Computed values

AlCuNiRh (space group Pmm2); PBEsol; heat of formation: -0.3 eV per atom
NbRu2Si2Sr (space group P4mm), titanium replacing niobium (Ti_Nb), 1 in every 4 substituted; PBE; density of states within about 0.4 eV of the Fermi energy: 0.712 states/eV per atom
ditungsten boride (space group I4/mcm), neutral tungsten vacancy (V_W), 24-atom host supercell, W-rich regime; LDA (remark: doubtful: it includes the strain energy of another functional's geometry); defect formation enthalpy ΔH_f: 3.2 eV
chromium niobate (space group I-4m2), nitrogen replacing oxygen (N_O) (next to 1 Cr and 2 Nb), 5% N substitution; r2SCAN; density of states within about 0.4 eV of the Fermi energy: 0.236 states/eV per atom; spin polarization P close to the Fermi level: 99.99 %; net spin magnetisation per cell: 14 Bohr magnetons; maximum local spin moment: 2.725 Bohr magnetons
GaInN2 (space group Pmc21); PBEsol; unit cell dimension a: 3.339 Å; lattice constant b: 5.844 Å; c: 5.451 Å
CN4Zr5 (space group R-3m); PBEsol; unit cell dimension a: 3.239 Å; c: 39.64 Å
MoSi6W2 (space group Immm); PBE; density of states within about 0.4 eV of the Fermi energy: 0.134 states/eV per atom
Ge5SiN8 (space group Pm); HSE06; calculated largest gap near E_F: 4.099 eV; calculated gap between the highest occupied and lowest unoccupied levels: 4.099 eV
GaGeHSr (space group P3m1); HSE06@PBE; calculated energy gap: 1.0 eV
Mg2CdZnO4 (space group P4/mmm), neutral F interstitial, 32-atom cell, from the pure elements; r2SCAN; defect formation enthalpy ΔH_f: -0.2 eV
Mo2S3Se (space group Pmn21), neutral sulfur vacancy (V_S) (site 1 of 3), 24-atom simulation cell; PBE+D3(BJ); mean radial displacement of the defect's first coordination shell (positive outward): -0.024 Å; largest atomic shift in the host crystal: 0.050 Å
C2SiSn (space group P3m1), neutral tin vacancy (V_Sn) (site 2 of 2), 32-atom simulation cell; HSE06 (remark: doubtful: the moment doesn't fit the electron count, so bands are partly filled on this k-mesh); calculated largest gap near E_F: 0.413 eV; calculated gap between the highest occupied and lowest unoccupied levels: 0.000 eV; net spin magnetisation per cell: 1.5 Bohr magnetons; maximum local spin moment: 0.365 Bohr magnetons